Simulation summary

| Formula | Symmetry | System | Method | Remark | Result |
|---|---|---|---|---|---|
| amorphous HfO₂ with a surface OH density of 6.7 nm⁻² | - | surface Hf atom (bonded to 7 O; 2.6 Å below the adsorbate-free surface's top heavy atom) beside intact adsorbed Hf(NMe2)4, coverage 0.84 per nm² | r2SCAN on r2SCAN+rVV10 geometries | one small patch, and a learned potential made the glass; at best metastable, as a reacted form is lower; a bond of the surface opens | ground-state QTAIM charge of Hf 2.65 e; QTAIM charge of Hf in the presence of the core hole, including the hole's charge 2.80 e |
| monoclinic HZO (HfZrO₄) | Pc, #7 | F–Si complex (F_O–Si_Hf), polar orthorhombic phase, Hf and Zr in alternate (001) planes, charge -1, on the O site with 2 Hf at 2.13 to 2.25 Å and 2 Zr at 2.13 to 2.26 Å | r²SCAN | - | Bader effective charge of an individual Hf atom at a distance of 3.9 Å from the defect center 2.65 e; Bader effective charge of an individual Zr atom at a distance of 4.2 Å from the defect center 2.66 e; Bader effective charge of an individual O atom at a distance of 4.4 Å from the defect center -1.32 e; Bader effective charge of an individual Zr atom at a distance of 5.0 Å from the defect center 2.65 e; Bader effective charge of an individual O atom at a distance of 5.2 Å from the defect center -1.32 e |
| surface of dried amorphous SiO₂, with exposed Si atoms under strain and 1.4 free OH per square nanometre | - | Hf atom (bonded to 4 N, and to O of the surface) of intact adsorbed Hf(NEtMe)4, coverage 0.69 per nm² | r2SCAN on r2SCAN+rVV10 geometries | one small patch, and a learned potential made the glass; the surface is metastable, as it has a lower form; at best metastable, as a reacted form is lower | ground-state QTAIM charge of Hf 2.40 e; QTAIM charge of Hf in the presence of the core hole, including the hole's charge 2.39 e; extra electrons in the adsorbate's Bader volumes with the core hole relative to the ground state (overestimate of charge transfer) 0.16 |
| one Hf atom on free-standing monolayer 1H-TaS2 with two S vacancies, one in each face and as close as they can be | - | where it lands | rev-vdW-DF2 | - | Bader effective charge of Hf, positive for electron loss 1.13 e; Hirshfeld magnetic moment of Hf 0.00 μ_B; total magnetic moment 0 μ_B; nearest-neighbour Hf–S distance 2.41 Å; nearest-neighbour Hf–Ta distance 2.78 Å |
| β-Si3N4(0001) with 6.0 NH2 and 6.0 NH per nm² | - | Hf atom (in H4HfN2; bonded to 2 N, and to 4 N of the surface) of the adsorbed product of the step N-H* + N-Hf(NH2)3* → (N)2Hf(NH2)2* + NH3 (earlier: HfCl4 binds at N-H and loses Cl as HCl, then NH3 replaces the grafted group's Cl with NH2, releasing HCl (three times)), coverage 0.67 per nm² | r2SCAN on r2SCAN+rVV10 geometries | the product may have lower forms | ground-state QTAIM charge of Hf 2.47 e; QTAIM charge of Hf in the presence of the core hole, including the hole's charge 2.51 e; extra electrons in the adsorbate's Bader volumes with the core hole relative to the ground state (overestimate of charge transfer) 0.61 |
| hydroxyl-terminated hexagonal La₂O₃(0001) with a surface OH density of 10.0 nm⁻² | - | Hf atom (in C6H18HfN3; bonded to 3 N, and to 3 O of the surface) of the adsorbed product of the step O-H* + Hf(NMe2)4 → O-Hf(NMe2)3* + HNMe2, coverage 0.83 per nm² | r2SCAN on r2SCAN+rVV10 geometries | one of several forms of this termination; the surface is metastable, as it has a lower form; the product may have lower forms; a little less sure, as it converged slowly | QTAIM charge of Hf in the presence of the core hole, including the hole's charge 2.55 e; extra electrons in the adsorbate's Bader volumes with the core hole relative to the ground state (overestimate of charge transfer) 0.35 |
| TiN(001)/amorphous HfO₂/TiN(001) with an excess of 5.2 O atoms nm⁻² | - | Hf atom (bonded to 5 O at 1.89 to 2.12 Å; 3.5 Å from the defect's centre; 3.4 Å into the amorphous HfO2 from the electrode's outer plane) at La on Hf's site (2.9 Å into the amorphous HfO2 from the electrode's outer plane) in a stack | r²SCAN | one small model of the interface; the stack has a lower, rebuilt form; includes a wider rearrangement of the stack; atoms move off their sites | ground-state QTAIM charge of Hf 2.66 e; increase in electron population on the core-hole atom from states within about 1 eV of the Fermi energy 0.04 |
| hydroxyl-terminated α-Al₂O₃(0001) at a bridging OH coverage of 15.3 nm⁻² | - | Hf atom (in H2HfO2; bonded to 2 O, and to 3 O of the surface) of the adsorbed product of the step O-H* + O-Hf(OH)3* → (O)2Hf(OH)2* + H2O (earlier: HfCl4 binds at O-H and loses Cl as HCl, then H2O replaces the grafted group's Cl with OH, releasing HCl (three times)), coverage 0.73 per nm² | r2SCAN on r2SCAN+rVV10 geometries | the product may have lower forms | ground-state QTAIM charge of Hf 2.57 e; QTAIM charge of Hf in the presence of the core hole, including the hole's charge 2.74 e; extra electrons in the adsorbate's Bader volumes with the core hole relative to the ground state (overestimate of charge transfer) 0.49 |
| zircon-type hafnium orthosilicate | - | N–H complex (N_O–Hᵢ), charge 0, atom: Hf with 7 O at 2.09 to 2.31 Å, 1 N at 2.17 Å and 1 H at 2.40 Å, 2.2 Å from the defect | r²SCAN | - | Hf Bader charge q (ground state) 2.70 e; defect-induced change in the Bader charge on hafnium -0.04 e |